[r²SCAN] AgCd [Pm-3m]: c44 = 52.90 GPa, isotropic Poisson ratio (VRH) = 0.402
[PET-OMAD-S (machine-learned potential)] TaMoN₂ [P3m1, trigonal]: lowest Γ-point phonon frequency excluding acoustic modes (imaginary reported as negative) = 104.0 cm^-1
[r²SCAN] Pt₃NiV₂Si₂ [Pm, monoclinic] (remark: doubtful: it includes the strain energy of another functional's geometry): formation energy = -0.51 eV/atom
[BLYP] SnPtS₄, sheet, +3% uniaxial strain along the shortest lattice vector, other dimensions fixed: electron affinity = 4.86 eV
[LAK] Ca₂TiSiO₆ [P4/mmm, tetragonal], +1% uniaxial deformation along [110], cell otherwise fixed: computed E_gap = 2.30 eV
[PBE+D3(BJ)] Ga₂AlAs₃ [R3, rhombohedral]: conduction-band effective mass = 0.06 m₀
[GGA-PBEsol] CdZn₂S₂Se [Imm2, orthorhombic] (remark: without LO-TO splitting): highest-frequency Γ mode without LO–TO splitting = 314 cm^-1
[SevenNet-0 (machine-learned potential)] ordered Hf₀.₅Zr₀.₂₅Ti₀.₂₅O₂ [Pmm2, orthorhombic], pressure: 15 GPa: cell volume per atom = 10.2 Å³ per atom